Compound, Symmetry, Case, Method, Remark, Result
ScZrIr2, C2/m, -, HSE, -, calculated band gap 0.00 eV
orthorhombic LuO3, "Cmcm, orthorhombic", -2% biaxial strain in the (001) plane, AM05, -, density of states within about 0.2 eV of the Fermi level 1.047 states/eV per atom
orthorhombic RbBeCl3, "Cmc2_1, orthorhombic", "+2.4% uniaxial strain along [001], other dimensions held", HSE, -, calculated band gap 6.65 eV
monoclinic HfVS4, "P2/m, monoclinic", -, rVV10, -, density of states within about 0.2 eV of the Fermi level 0.499 states/eV per atom; spin polarisation near the Fermi level 92.29 %; shear modulus (Hill average) 26.77 GPa; Young's modulus (Hill average) 66.29 GPa; largest spin moment on one atom 1.056 μB; Poisson's ratio (Hill average) 0.238
tetragonal Mg2AlNbO6, "I4/m, tetragonal", -, HSE, -, volume 10.2 Å³/atom
rhombohedral B2AsSb, "R3m, rhombohedral", -, r²SCAN, -, lattice constant a 3.558 Å; lattice constant c 17.46 Å; density 5.681 g/cm³; mean distance to the nearest neighbour 2.121 Å
rhombohedral Sc3C2, "R-3c, rhombohedral", -, GGA-PBEsol, -, elastic constant C33 239.2 GPa; elastic constant C44 73.03 GPa; Poisson's ratio (Hill average) 0.289; longitudinal speed of sound in a polycrystal 7.890 km/s; transverse speed of sound in a polycrystal 4.301 km/s; elastic Debye temperature 580.9 K
orthorhombic Ti5Si, "Cmmm, orthorhombic", -, LDA, doubtful: it relaxed to a cell whose proportions differ from the given one's by over 8%, volume 15.1 Å³/atom
monoclinic ordered Sn0.25Si0.75, "Cm, monoclinic", "+3% biaxial strain in the (001) plane, other dimensions held", r²SCAN, without LO-TO splitting, highest zone-center phonon frequency 453 cm-1
Sr2H3Br, P-3m1, -, BLYP, -, calculated band gap 2.33 eV
rhombohedral BaNi2Si, "R-3m, rhombohedral", -, HSE, -, formation energy -0.43 eV/atom
cubic ScPdZnSn, "F-43m, cubic", -, optB86b-vdW, -, formation energy -0.58 eV/atom